Calculated properties

thermal (plasma-free) ALD of Ru on Ru(10-15), Ru(dmbd)(CO)3 + O2 chemistry, doses: 10 Pa for 2 s then 100 Pa for 10 s, with 5 s purges, dmbd: 2,3-dimethylbutadiene
functional: a mean-field microkinetic model on optB88-vdW//rev-vdW-DF2 (worse than guessing on published processes)
remark: this model missed its lab check; every site acts as a step edge in the model; the precursor already loosens a ligand as it lands; the model has no sink for the precursor's carbon, so any that stays limits growth; saturation is unsure, as dense layers rebuild the surface; no growth of Ru, with solid RuO2 favoured; that may be false, as this functional puts deposition too far uphill
net Ru growth per cycle (100 °C): 0.00 atoms/nm²